Computed values

[r2SCAN+rVV10] C10H8Br2CuI2N2 in C2/c, no. 15: electric field gradient V_zz at N = -5.24 ×10²¹ V/m², quadrupole asymmetry parameter for nitrogen = 0.17, modulus of the nitrogen nuclear quadrupole coupling e²Qq/h = 2.59 MHz, highest-frequency N NQR line = 2.05 MHz, electric field gradient V_zz at Cu = -2.42 ×10²¹ V/m², quadrupole asymmetry parameter for copper = 0.38
[r2SCAN] VRh5Pt6 in Immm: electric field gradient V_zz at V = -0.35 ×10²¹ V/m², quadrupole asymmetry parameter for vanadium = 0.40, modulus of the vanadium nuclear quadrupole coupling e²Qq/h = 0.443 MHz, highest-frequency V NQR line = 0.093 MHz
[r2SCAN+U] Sr2Mn2SnO8 in C2/m, no. 12: electric field gradient V_zz at Sr = -11.5 ×10²¹ V/m², quadrupole asymmetry parameter for strontium = 0.50, modulus of the strontium nuclear quadrupole coupling e²Qq/h = 85.1 MHz, highest-frequency Sr NQR line = 13.9 MHz, electric field gradient V_zz at Mn = -4.04 ×10²¹ V/m², quadrupole asymmetry parameter for manganese = 0.83
[r2SCAN] Y2C2F in C2/c, no. 15: electric field gradient V_zz at Y = -6.09 ×10²¹ V/m², quadrupole asymmetry parameter for yttrium = 0.87, electric field gradient V_zz at C = -2.97 ×10²¹ V/m², quadrupole asymmetry parameter for carbon = 0.53, electric field gradient V_zz at F = -3.90 ×10²¹ V/m², quadrupole asymmetry parameter for fluorine = 0.32
[r2SCAN] PbFCl-type EuBrF in P4/nmm, no. 129: electric field gradient V_zz at Eu = 5.15 ×10²¹ V/m², quadrupole asymmetry parameter for europium = 0.00, modulus of the europium nuclear quadrupole coupling e²Qq/h = 112 MHz, highest-frequency Eu NQR line = 33.7 MHz, electric field gradient V_zz at Br = -2.81 ×10²¹ V/m², quadrupole asymmetry parameter for bromine = 0.00
[r2SCAN] ScCr2Al4 in I4/mmm, no. 139: electric field gradient V_zz at Sc = 1.20 ×10²¹ V/m², quadrupole asymmetry parameter for scandium = 0.00, modulus of the scandium nuclear quadrupole coupling e²Qq/h = 6.36 MHz, highest-frequency Sc NQR line = 1.36 MHz, electric field gradient V_zz at Cr = -2.88 ×10²¹ V/m², quadrupole asymmetry parameter for chromium = 0.00
[r2SCAN+rVV10] AuSb2 in P-3m1, no. 164: electric field gradient V_zz at Sb = 3.08 ×10²¹ V/m², quadrupole asymmetry parameter for antimony = 0.00, modulus of the antimony nuclear quadrupole coupling e²Qq/h = 40.5 MHz, highest-frequency Sb NQR line = 12.1 MHz
[r2SCAN+U+rVV10] TiOCl in Pmmn, no. 59: electric field gradient V_zz at Ti = 1.94 ×10²¹ V/m², quadrupole asymmetry parameter for titanium = 0.96, modulus of the titanium nuclear quadrupole coupling e²Qq/h = 11.6 MHz, highest-frequency Ti NQR line = 2.24 MHz, electric field gradient V_zz at O = -1.70 ×10²¹ V/m², quadrupole asymmetry parameter for oxygen = 0.24
[r2SCAN] NbNi3Pd2 in Cmmm, no. 65: electric field gradient V_zz at Nb = -0.90 ×10²¹ V/m², quadrupole asymmetry parameter for niobium = 0.62, modulus of the niobium nuclear quadrupole coupling e²Qq/h = 6.96 MHz, highest-frequency Nb NQR line = 1.12 MHz, electric field gradient V_zz at Pd = -5.00 ×10²¹ V/m², quadrupole asymmetry parameter for palladium = 0.09
[r2SCAN] K6PbF8 in R-3: electric field gradient V_zz at K = 1.17 ×10²¹ V/m², quadrupole asymmetry parameter for potassium = 0.08, modulus of the potassium nuclear quadrupole coupling e²Qq/h = 1.71 MHz, highest-frequency K NQR line = 0.856 MHz, electric field gradient V_zz at Pb = -0.89 ×10²¹ V/m², quadrupole asymmetry parameter for lead = 0.00
[r2SCAN] SrLa2Sn9 in P4/mmm: electric field gradient V_zz at Sr = 0.55 ×10²¹ V/m², quadrupole asymmetry parameter for strontium = 0.00, modulus of the strontium nuclear quadrupole coupling e²Qq/h = 4.05 MHz, highest-frequency Sr NQR line = 0.675 MHz, electric field gradient V_zz at La = -0.25 ×10²¹ V/m², quadrupole asymmetry parameter for lanthanum = 0.00
[r2SCAN+rVV10] Cs2InP in Amm2, no. 38: electric field gradient V_zz at In = 31.7 ×10²¹ V/m², quadrupole asymmetry parameter for indium = 0.28, modulus of the indium nuclear quadrupole coupling e²Qq/h = 591 MHz, highest-frequency In NQR line = 97.8 MHz, electric field gradient V_zz at P = -1.77 ×10²¹ V/m², quadrupole asymmetry parameter for phosphorus = 0.17
[r2SCAN] Na2Sn(CO3)(SO4) in P21/m, no. 11: electric field gradient V_zz at C = 3.01 ×10²¹ V/m², quadrupole asymmetry parameter for carbon = 0.42, electric field gradient V_zz at S = -1.32 ×10²¹ V/m², quadrupole asymmetry parameter for sulfur = 0.01, modulus of the sulfur nuclear quadrupole coupling e²Qq/h = 2.22 MHz, highest-frequency S NQR line = 1.11 MHz
[r2SCAN] CrNiP2 in Pmc21, no. 26: electric field gradient V_zz at Cr = 3.89 ×10²¹ V/m², quadrupole asymmetry parameter for chromium = 0.90, modulus of the chromium nuclear quadrupole coupling e²Qq/h = 14.1 MHz, highest-frequency Cr NQR line = 7.94 MHz, electric field gradient V_zz at Ni = 0.81 ×10²¹ V/m², quadrupole asymmetry parameter for nickel = 0.46
[r2SCAN] Lu2(CN2)3 in R-3c: electric field gradient V_zz at N = 1.66 ×10²¹ V/m², quadrupole asymmetry parameter for nitrogen = 0.49, modulus of the nitrogen nuclear quadrupole coupling e²Qq/h = 0.820 MHz, highest-frequency N NQR line = 0.716 MHz
[r2SCAN] HfTi5Sn3 in P63/mcm, no. 193: electric field gradient V_zz at Hf = 4.73 ×10²¹ V/m², quadrupole asymmetry parameter for hafnium = 0.00, modulus of the hafnium nuclear quadrupole coupling e²Qq/h = 385 MHz, highest-frequency Hf NQR line = 82.5 MHz, electric field gradient V_zz at Sn = 4.33 ×10²¹ V/m², quadrupole asymmetry parameter for tin = 0.50
[r2SCAN] Sr8In2Ge in C2/m, no. 12: electric field gradient V_zz at In = -9.09 ×10²¹ V/m², quadrupole asymmetry parameter for indium = 0.72, modulus of the indium nuclear quadrupole coupling e²Qq/h = 170 MHz, highest-frequency In NQR line = 27.1 MHz, electric field gradient V_zz at Ge = -3.72 ×10²¹ V/m², quadrupole asymmetry parameter for germanium = 0.53
[r2SCAN] Zn3Ga2Al2 in P-1: electric field gradient V_zz at Ga = 5.25 ×10²¹ V/m², quadrupole asymmetry parameter for gallium = 0.66, modulus of the gallium nuclear quadrupole coupling e²Qq/h = 21.7 MHz, highest-frequency Ga NQR line = 11.6 MHz, electric field gradient V_zz at Al = 1.12 ×10²¹ V/m², quadrupole asymmetry parameter for aluminum = 0.84
[r2SCAN] Mg4In3Ga2 in C2/m: electric field gradient V_zz at Ga = -1.21 ×10²¹ V/m², quadrupole asymmetry parameter for gallium = 0.88, modulus of the gallium nuclear quadrupole coupling e²Qq/h = 5.02 MHz, highest-frequency Ga NQR line = 2.81 MHz
[r2SCAN] Na2Au2Zn in Immm, no. 71: electric field gradient V_zz at Na = -0.73 ×10²¹ V/m², quadrupole asymmetry parameter for sodium = 0.88, modulus of the sodium nuclear quadrupole coupling e²Qq/h = 1.85 MHz, highest-frequency Na NQR line = 1.04 MHz, electric field gradient V_zz at Zn = -8.22 ×10²¹ V/m², quadrupole asymmetry parameter for zinc = 0.96
[r2SCAN] YMnC2 in Amm2: electric field gradient V_zz at Y = -0.17 ×10²¹ V/m², quadrupole asymmetry parameter for yttrium = 0.32, electric field gradient V_zz at Mn = 9.74 ×10²¹ V/m², quadrupole asymmetry parameter for manganese = 0.60, modulus of the manganese nuclear quadrupole coupling e²Qq/h = 77.7 MHz, highest-frequency Mn NQR line = 22.0 MHz
[r2SCAN] LaRh2As in Cmcm, no. 63: electric field gradient V_zz at La = -5.05 ×10²¹ V/m², quadrupole asymmetry parameter for lanthanum = 0.50, modulus of the lanthanum nuclear quadrupole coupling e²Qq/h = 25.2 MHz, highest-frequency La NQR line = 5.25 MHz, electric field gradient V_zz at As = -5.64 ×10²¹ V/m², quadrupole asymmetry parameter for arsenic = 0.00
[r2SCAN] Ca5MnP4 in Cm, no. 8: electric field gradient V_zz at Mn = 1.20 ×10²¹ V/m², quadrupole asymmetry parameter for manganese = 0.12, modulus of the manganese nuclear quadrupole coupling e²Qq/h = 9.60 MHz, highest-frequency Mn NQR line = 2.87 MHz
[r2SCAN] Ag2In2Bi in P4/mbm, no. 127: electric field gradient V_zz at Bi = -3.44 ×10²¹ V/m², quadrupole asymmetry parameter for bismuth = 0.00, modulus of the bismuth nuclear quadrupole coupling e²Qq/h = 35.1 MHz, highest-frequency Bi NQR line = 5.86 MHz